DFT results

LaGaAl [P-6m2, #187] was studied in GGA-PBEsol (remark: without LO-TO splitting), where its maximum zone-center phonon frequency (no LO-TO splitting) equals 329 1/cm.